First-principles data

Q: What does PW91 give for RuCuAl4 [P4/mmm, #123]?
A: The density of states within about 0.2 eV of the Fermi level is 0.351 states/eV per atom.